DFT results

pair of neutral Cr and Pd atoms in vacuum, lowest state found, head-on (180° c.m. scattering), c.m. energies | scalar-relativistic PBE0 (remark: not checked against measurements) | closest-approach distance at 1 eV 1.819 Å | closest-approach distance at 3 eV 1.700 Å | closest-approach distance at 10 eV 1.507 Å | closest-approach distance at 30 eV 1.280 Å | closest-approach distance at 100 eV 1.029 Å | closest-approach distance at 300 eV 0.808 Å
pair of neutral Mn and Mo atoms in vacuum, lowest state found, head-on (180° c.m. scattering), c.m. energies | scalar-relativistic LDA (remark: not checked against measurements) | closest-approach distance at 1000 eV 0.592 Å | closest-approach distance at 3000 eV 0.4112 Å
pair of neutral B and Sc atoms in vacuum, lowest state found, head-on (180° c.m. scattering), c.m. energies | scalar-relativistic r²SCAN (remark: not checked against measurements) | closest-approach distance at 1000 eV 0.3044 Å | closest-approach distance at 3000 eV 0.1793 Å
an isolated pair of neutral Na and W atoms, lowest electronic state found, head-on collision, by centre-of-mass energy | scalar-relativistic MP2 (remark: not checked against measurements; lacks spin-orbit coupling, which matters here) | closest-approach distance at 30 eV 1.282 Å | closest-approach distance at 100 eV 0.986 Å
pair of neutral V and Zr atoms in vacuum, lowest state found, head-on (180° c.m. scattering), c.m. energies | scalar-relativistic MP2 (remark: not checked against measurements; less sure, as one determinant describes the pair poorly) | closest-approach distance at 300 eV 0.801 Å
pair of neutral N and S atoms in vacuum, lowest state found, head-on (180° c.m. scattering), c.m. energies | scalar-relativistic r²SCAN (remark: not checked against measurements) | closest-approach distance at 1 eV 1.168 Å | closest-approach distance at 3 eV 1.133 Å | closest-approach distance at 10 eV 1.049 Å | closest-approach distance at 30 eV 0.922 Å | closest-approach distance at 100 eV 0.731 Å | closest-approach distance at 300 eV 0.505 Å
an isolated pair of neutral Cr and Zn atoms, lowest electronic state found, head-on collision, by centre-of-mass energy | scalar-relativistic LDA (remark: not checked against measurements) | closest-approach distance at 1 eV 1.928 Å | closest-approach distance at 3 eV 1.758 Å | closest-approach distance at 10 eV 1.501 Å | closest-approach distance at 30 eV 1.237 Å | closest-approach distance at 100 eV 0.966 Å | closest-approach distance at 300 eV 0.733 Å
pair of neutral Sb and Hf atoms in vacuum, lowest state found, head-on (180° c.m. scattering), c.m. energies | scalar-relativistic CCSD(T) (remark: not checked against measurements; lacks spin-orbit coupling, which matters here) | closest-approach distance at 1 eV 2.042 Å | closest-approach distance at 3 eV 1.959 Å | closest-approach distance at 10 eV 1.784 Å | closest-approach distance at 30 eV 1.544 Å | closest-approach distance at 100 eV 1.249 Å